Simulation summary

| crystal | symmetry | system | functional | remark | result |
|---|---|---|---|---|---|
| bare bixbyite In2O3(111) | - | Cl atom (in Cl2HSi; bonded to Si; Cl-Si 2.02 Å) of reacted SiHCl3 (split into Cl2HSi (on O) and Cl (on In)), coverage 0.56 per nm² | r²SCAN+rVV10 | other products may be lower | height above the adsorbate-free surface's top heavy atom 2.6 Å |
| the reaction Mo((CH3)3CN)2Cl2* + H* → Mo((CH3)3CN)2Cl* + HCl* on Mo(110) precovered with 11.4 H per nm² | - | 1.75 nm² cell | RPBE//rev-vdW-DF2 | only an estimate, as no saddle converged | activation barrier from the separately adsorbed reactants 2.56 eV |
| elemental silicon-I | - | Cu$_{\mathrm{i}}$, neutral charge state with 1 unpaired electron | r2SCAN | sensitive to a small gap between the defect's levels | on-site force constant of Cu (in any direction) 2.9 eV/Å² |
| amorphous Si$_{3}$N$_{4}$ with surface NH$_{2}$ (4.3 nm⁻²) and NH (4.3 nm⁻²) | - | gain peak (mostly the antisymmetric N-H stretch of weakly hydrogen-bonded NH2 bonded to Hf and Si) in the infrared difference spectrum (after less before, reacting groups only, field normal to the surface, 20 cm-1 line width) of the step N-H* + HfCl4 → N-HfCl3* + HCl, supercell cross-section 1.2 nm² | r²SCAN+rVV10 | not checked against measurements; one small patch, and a learned potential made the glass; the product may have lower forms | infrared intensity gained (per cell, as that of one line of the same height) 7.3 km/mol |
| the gas-phase reaction Hf(CH3O)3Cp + SiH(OSiH3)3 → HfH(CH3O)3 + Si(OSiH3)3(cyclo[CHCHCHCHCH]) | - | second reactant: a molecular model of a hydride; surface modeled: silica | transition-state theory with Eckart tunneling on r²SCAN-D4//ωB97X-D3(BJ) | not checked against measurements; another of the model's groups binds in the highest saddle, which may lie too low | log10 of the rate constant in cm³ molecule⁻¹ s⁻¹ (100 °C, high-pressure limit) -31.1; log10 of the rate constant in cm³ molecule⁻¹ s⁻¹ (200 °C, high-pressure limit) -28.2; log10 of the rate constant in cm³ molecule⁻¹ s⁻¹ (300 °C, high-pressure limit) -26.2; log10 of the rate constant in cm³ molecule⁻¹ s⁻¹ (400 °C, high-pressure limit) -24.8 |
| the reaction Si3H8* → SiH3SiH2SiH2* + H* on Si-terminated TaSi2(10-12) precovered with 15.7 F per nm² | - | 1.53 nm² cell | harmonic transition-state theory on rev-vdW-DF2 | this method missed its lab check on clean surfaces' barriers; the surface itself rearranges; the layer rearranges into a lower form than its reference; an adsorbed state may be short-lived; it may split as it lands; the layer has a lower arrangement that the search missed; counts from the reactant's rearranged layer; the search may have missed a lower arrangement of the layer; may include a further rebuilding of the surface | log10 of the forward rate constant in s⁻¹ (200 °C) 3.5; log10 of the forward rate constant in s⁻¹ (300 °C) 5.0; log10 of the forward rate constant in s⁻¹ (400 °C) 6.1 |
| GaF3(01-12) at its fivefold site | - | reaction Ga* + F* + Htfac(g) → Ga(tfac)* + HF(g) (tfac = trifluoroacetylacetonate) at a top Ga atom (originally bonded to 5 F), 2.01 nm² cell | RPBE//r²SCAN+rVV10 | not checked against measurements | reaction energy of the ligand's uptake 0.42 eV |
| gaseous Te(tBu) | - | name: (tert-butyl)tellurium | G0W0@ωB97X-D3(BJ)//ωB97X-D3(BJ) | not checked against measurements | binding energy of occupied level 7 (counted from the highest, with levels of like energy grouped) 13.4 eV; binding energy of occupied level 8 (counted from the highest, with levels of like energy grouped) 14.0 eV; binding energy of occupied level 9 (counted from the highest, with levels of like energy grouped) 15.3 eV; binding energy of occupied level 10 (counted from the highest, with levels of like energy grouped) 15.4 eV; binding energy of occupied level 11 (counted from the highest, with levels of like energy grouped) 17.6 eV; binding energy of occupied level 12 (counted from the highest, with levels of like energy grouped) 19.2 eV |
| monolayer WS$_{2}$ with an adsorbed Fe_6 cluster | - | lowest-energy isomer identified, without surface reaction | r²SCAN+rVV10 | this method missed its lab check | binding energy per atom against isolated adatoms (positive if bound) 1.19 eV; energy to detach one atom as an isolated adatom 2.02 eV; energy per atom relative to the bulk metal 2.05 eV; binding energy per atom against free atoms (positive if bound) 2.83 eV |
| InAl$_{3}$P$_{4}$ | P-43m, No. 215 | Br$_{\mathrm{P}}$, ordered structure, atoms exchanged with the bulk elements | HSE06 | not checked against measurements | formation energy with Fermi level in mid gap 1.19 eV; most stable charge with Fermi level in mid gap 2 e; formation energy with Fermi level at valence band top (charge +2) -1.21 eV; formation energy with Fermi level at valence band top (charge +1) 0.70 eV; formation energy with Fermi level at valence band top (charge 0) 2.69 eV |
| monoclinic ZrO2 | P21/c | Ca on Zr's site next to Cl on O's site, charge -2, spin 1/2, on the O site with 3 Zr at a mean 2.09 Å, about C1 symmetry, nucleus: Zr with 7 O at 2.07 to 2.29 Å, 3.11 Å from the atom with the most spin | DD-PBE0 on HSE06 geometries | hardly checked against measurements for such a metal; the orbital term is left out, and may be large; the isotropic part lacks core polarization | axial ⁹¹Zr hyperfine coupling b (A∥ = a + 2b) -7.49 MHz |
| α-cristobalite SiO$_{2}$(101) surface with 4.9 single silanol groups per nm² | - | band of the O-H stretch of weakly hydrogen-bonded OH bonded to B (one mode per cell) at the reacting site before the step B-O-H* + Hf(NMe2)4 → B-O-Hf(NMe2)3* + HNMe2 (earlier: BCl3 binds at O-H and loses Cl as HCl, then H2O replaces the grafted group's Cl with OH, releasing HCl (twice)), supercell cross-section 1.6 nm² | rev-vdW-DF2 | - | mean length of the stretching bonds 0.978 Å |